- RbKSe (No. 62): mBEEF ΔH_f -1.24 eV atom⁻¹
- Cs2Sn2O3 (No. 166): HSE ΔH_f -1.42 eV atom⁻¹
- Hf3CN2 (No. 189): PET-OMAD-S (machine-learned potential) ΔH_f -1.15 eV atom⁻¹
- ordered BeZn0.5Hg0.5S2 (No. 111): GGA-PBEsol ΔH_f -0.74 eV atom⁻¹
- CaHfPt2Al (No. 119): GGA-PBEsol ΔH_f -0.92 eV atom⁻¹
- Cu2SnS2Se (No. 44): r2SCAN+D3(BJ) (remark: doubtful: it includes the strain energy of another functional's geometry) ΔH_f -0.43 eV atom⁻¹
- Ag6S2Se (I4/mmm): LDA ΔH_f 0.01 eV atom⁻¹
- MgAgAuGeS4 (I-4): SG4 (remark: doubtful: it includes the strain energy of another functional's geometry) ΔH_f -0.40 eV atom⁻¹
- Ca3In2Al (No. 123): optB88-vdW (remark: doubtful: it includes the strain energy of another functional's geometry) ΔH_f -0.46 eV atom⁻¹
- MgCdZn2Te2S2 (P2): PET-OMAD-S (machine-learned potential) ΔH_f -0.66 eV atom⁻¹
- Ga2S2Se (No. 109): r2SCAN+D4 (remark: doubtful: it includes the strain energy of another functional's geometry) ΔH_f -0.81 eV atom⁻¹
- TlGeP (P3m1): HSE ΔH_f 0.12 eV atom⁻¹